Calculated properties

monoclinic C3HfNTa4 [Cm], +0.5% uniaxial strain along [100]
functional: r²SCAN
volume: 12.3 A^3/atom